First-principles data

When Zn4Re2Te5O26 (R-3) is calculated with r2SCAN+rVV10, the magnetic moment is 0.00 μB/atom.
When Sr3Ge2Sb4 (P21/c) is calculated with r2SCAN, the density is 4.98 g/cm³ and the cohesive energy is 3.36 eV/atom.
When Al₅MnEr₆O₁₈ (P-1) is calculated with r2SCAN0, the density is 8.19 g/cm³ and the energy above competing phases is 17 meV/atom.
We ran HSE06 on BeLa₂O₄ (Pnma) and found that its volume is 15.2 Å³/atom.
When MoWSn₂Ti₂O₁₄ (P-1) is calculated with r2SCAN+rVV10, the density is 6.09 g/cm³, the energy above competing phases is 41 meV/atom and the cohesive energy is 6.00 eV/atom.
We ran r2SCAN on Ti₁₇O₃₂ (I-4m2) and found that its formation energy is -3.27 eV/atom.
When Al₉Re₈Ge₇ (P4mm) is calculated with r2SCAN, the calculated band gap is 0.00 eV.
When Mg₆GeSe₈ (Fm-3m) is calculated with r2SCAN, the bulk modulus is 57 GPa.
When a (110) slab of Tl₂CS₃ (C2/c) is calculated with r2SCAN+rVV10, the surface energy is 0.26 J/m2.
When MgCs₇Te₅F₂₃ (P-1) is calculated with r2SCAN+rVV10, the calculated band gap is 1.95 eV.
When Sc₂₂Ba₄Cs₂Ge₆N₁₇ (I4/mmm) is calculated with r2SCAN, the volume is 17.8 Å³/atom.
When TlSc₃B₄O₁₂ (R32) is calculated with r2SCAN+rVV10, the shear modulus is 62 GPa and the Young's modulus is 166 GPa.